Calculated properties

palladium adatom on a single layer of InSe in vacuum, with no substrate; rev-vdW-DF2 (remark: not checked against measurements); binding energy of the free neutral atom to the sheet (positive if bound): 2.85 eV
an adatom of Cr on free-standing monolayer 2H-MoS2; rev-vdW-DF2 (remark: not checked against measurements); binding energy of the free neutral atom to the sheet (positive if bound): 1.41 eV
single O adatom on 2% biaxially tensile-strained freestanding monolayer 2H-WS₂; rev-vdW-DF2 (remark: not checked against measurements); binding energy of the free neutral atom to the sheet (positive if bound): 3.55 eV
Cr adatom defect in free-standing monolayer h-BN; rev-vdW-DF2 (remark: not checked against measurements); binding energy of the free neutral atom to the sheet (positive if bound): 0.25 eV
an adatom of Pt on free-standing monolayer 2H-MoTe2; HSE (remark: the same atoms are lower as another defect; not checked against measurements); binding energy of the free neutral atom to the sheet (positive if bound): 2.83 eV
Se interstitial embedded within the layer of free-standing single-layer Janus 2H-MoSSe; r2SCAN+rVV10 (remark: the same atoms are lower as another defect; not checked against measurements); binding energy of the free neutral atom to the sheet (positive if bound): -3.52 eV
an adatom of H on free-standing monolayer GaTe; rev-vdW-DF2 (remark: the same atoms are lower as another defect; not checked against measurements); binding energy of the free neutral atom to the sheet (positive if bound): 0.76 eV
Fe adsorbed on a freestanding phosphorene monolayer; r2SCAN+rVV10 (remark: the same atoms are lower as another defect; not checked against measurements); binding energy of the free neutral atom to the sheet (positive if bound): 2.88 eV
potassium adatom on free-standing single-layer 1T-PtS₂; r2SCAN+rVV10 (remark: not checked against measurements); binding energy of the free neutral atom to the sheet (positive if bound): 2.35 eV
interstitial Si inside the layer in free-standing monolayer 2H-WSe2; r2SCAN+rVV10 (remark: the same atoms are lower as another defect; not checked against measurements); binding energy of the free neutral atom to the sheet (positive if bound): 0.98 eV
silver adatom on a free-standing trigonal-prismatic (2H) MoSe₂ monolayer; r2SCAN+rVV10 (remark: not checked against measurements); binding energy of the free neutral atom to the sheet (positive if bound): 0.85 eV
an adatom of Au on free-standing monolayer SnSe (puckered); r2SCAN+rVV10 (remark: not checked against measurements); binding energy of the free neutral atom to the sheet (positive if bound): 1.99 eV
an adatom of O on free-standing monolayer 1T-SnSe2; HSE (remark: the same atoms are lower as another defect; not checked against measurements); binding energy of the free neutral atom to the sheet (positive if bound): 3.23 eV